Computed values

- Ag2 Cd1 S4 Si1 [I4̄2m], Cu_Ag center: the study of a defect (r2SCAN, along one configuration coordinate) width of the defect's emission band at half its height, at 300 K 0.25 eV, defect's Huang-Rhys factor 4.9